Calculated properties

## YInS₂ in R3̄m, rhombohedral
GGA-PBEsol results
computed min. direct gap: 1.634 eV

## Be4ZrTi in Immm, -0.5% biaxial strain in the (001) plane
PET-MAD-S 1.6 (machine-learned potential) results
atomic volume: 12.6 A^3/atom

## FeCoB in Ima2, orthorhombic
HSE results
remark: doubtful
ΔE_f: -0.19 eV atom⁻¹

## LaAuS₂ in R3̄m, rhombohedral
GGA-PBEsol results
remark: without LO-TO splitting
ω_max(Γ): 389 cm⁻¹